First-principles data

| Formula | Symmetry | measured | Method | Remark | Result |
|---|---|---|---|---|---|
| TiHfPb₂O₆ | No. 160 | - | DFT-PBEsol | - | formation energy -2.51 eV/atom |
| InSbO₄ | No. 115 | InSbO4 (monoclinic): density 6.89 g/cm³ | DFT-PBEsol | - | density 7.299 g/cm³; mean distance to the nearest neighbour 2.062 Å; lattice constant a 3.550 Å; lattice constant c 5.424 Å; mean distance from the Sb site to its 4 nearest neighbours 2.014 Å |
| GeZnO2 | Pmc21 | - | SevenNet-l3i5 (machine-learned potential) | doubtful: it relaxed to a cell whose proportions differ from the given one's by over 8% | formation energy -1.27 eV/atom |
| ZnGeN2 | P21/c | ZnGeN2 (orthorhombic, Pna21): band gap 3.3 eV (direct) | DFT-PBE | - | theoretical smallest direct gap 1.489 eV |